| Crystal | Symmetry | Case | Theory | Remark | Result |
|---|---|---|---|---|---|
| MgHg2STe2 | Cm | neutral Hg-on-Mg antisite, 36-atom cell | DD-RSH-CAM | - | calculated widest gap in the density of states around E_F 0.857 eV; calculated ε(lowest unoccupied) − ε(highest occupied) 0.857 eV |
| hexagonal YGaO3 | P63cm | Au substituting for Ga, 1 in 6 | DFT-PBEsol | doubtful | calculated widest gap in the density of states around E_F 1.429 eV |